First-principles data

DFT-r2SCAN predicts that Cl substituted for Si at the (131) twin boundary in TiSi₂ (C54 structure) (solute density 2.74 per nm², axis labels chosen so that a < b < c) has a shortest Cl-Ti distance of 2.44 Å, a shortest Cl-Si distance of 2.52 Å, a Bader charge of the Cl solute of -0.80 e and an expansion normal to the boundary, relative to the clean one of 0.13 Å.